Simulation summary

When Mg3Cd2ZnSe6 (#115) is calculated with SCAN0, the computed smallest direct gap is 3.491 eV.
We ran r2SCAN on AlPO3Se (P1) and found that its hole mass (harmonic mean over directions) is 2.506 m_e.
When Al2CO (I-42d) is calculated with PET-OMAD-S (machine-learned potential), the shear modulus (Hill average) is 74.30 GPa, the Young's modulus (Hill average) is 192.6 GPa, the elastic constant C11 is 195.7 GPa, the elastic constant C12 is 144.3 GPa, the elastic constant C13 is 121.6 GPa and the elastic constant C33 is 255.5 GPa.
We ran TM on Hf6N2O (#162) (at a pressure of 5 GPa) and found that its density of states within about 0.2 eV of the Fermi level is 0.662 states/eV per atom.
We ran r2SCAN on Pb4SSe2Te (Cmmm) and found that its elastic Debye temperature is 202.7 K.
We ran HSE06 on Mo3Ir (#223) and found that its lowest optical phonon at the zone centre (negative if imaginary) is 79.25 cm⁻¹.
We ran HSE06 on CaPtLi2 (P4/mmm) and found that its bulk modulus is 38 GPa.
When MgPd5Al4 (#123) is calculated with vdW-DF3-opt1, the density of states within about 0.2 eV of the Fermi level is 0.338 states/eV per atom.